Simulation summary

ZrF(ad) → Zr(ad) + F(ad) on the Al-terminated D0₂₃ ZrAl3(110) slab; optB88-vdW//rev-vdW-DF2 (remark: the same calculation in rev-vdW-DF2 missed its lab check); activation energy from the adsorbed reactant: 1.38 eV
diamond (C), substitutional gallium atom (GaC), charge +1, spin 1, about C3v symmetry, nucleus: Ga with 4 C at 1.76 to 1.82 Å, part of the defect, 1.82 Å from the atom with the most spin; r2SCAN on HSE06 geometries (remark: probably depends on the cell's size); nuclear quadrupole coupling constant (NQCC) of gallium-69: -61.4 MHz; Voronoi spin population of the atom: 0.112 electrons